First-principles data

1. Na2PuZr2S6 [C2/m]: r2SCAN E_f -1.83 eV atom⁻¹
2. CuTi3C [Pm-3m, no. 221]: r2SCAN E_f -0.43 eV atom⁻¹
3. VIrPt2 [Ama2]: r2SCAN E_f -0.47 eV atom⁻¹
4. CsK2Fe3P4O14Cl [P-1, no. 2]: r2SCAN+U E_f -2.34 eV atom⁻¹